Simulation summary

crystal & symmetry & system & theory & remark & result \\
\hline
Li2CrF6 & P42/mnm & +1% uniaxial strain along [001] & vdW-DF-C09 & - & largest atomic spin magnetic moment 1.837 μ_B \\
Sr$_{2}$V$_{3}$O$_{9}$ & #9 & - & r²SCAN & - & largest atomic spin magnetic moment 1.000 μ_B \\
SrYFe4O7 & C2 & - & PBE+U & - & largest atomic spin magnetic moment 3.940 μ_B \\
CrBr$_{2}$ & #12 & pressure: 1.5 GPa & LDA (VWN) & not the ground state & largest atomic spin magnetic moment 3.534 μ_B \\
Ba2FeSnO6 & P4/mmm & -0.75% uniaxial strain along [001] & GGA-PBE & - & largest atomic spin magnetic moment 3.124 μ_B \\
La7Ni4B9 & C2/m & - & GGA-PBE & - & largest atomic spin magnetic moment 0.000 μ_B \\
MnSb$_{2}$F$_{12}$ & - & 2D sheet, uniaxial ΔL/L$_{0}$ = -0.75% along the in-plane direction orthogonal to a shortest lattice vector & r2SCAN+rVV10 & - & largest atomic spin magnetic moment 4.253 μ_B \\
CdCoF$_{4}$ & #65 & spins antiparallel between neighbouring (010) planes & GGA-PBEsol & - & largest atomic spin magnetic moment 2.533 μ_B; total energy with respect to the ferromagnetically initialised solution -3.89 meV per Co atom \\
LiHFePO5 & P-1 & spins ferromagnetic & GGA-PBEsol & - & largest atomic spin magnetic moment 3.862 μ_B \\
Ca$_{6}$Mn$_{5}$O$_{15}$ & #155 & - & PBE+U & - & largest atomic spin magnetic moment 3.940 μ_B \\
Sr$_{4}$Mn$_{2}$V$_{2}$O$_{9}$ & #69 & - & r²SCAN & - & largest atomic spin magnetic moment 3.970 μ_B \\
CsV$_{3}$O$_{8}$ & #11 & - & PBE+U & - & largest atomic spin magnetic moment 0.000 μ_B \\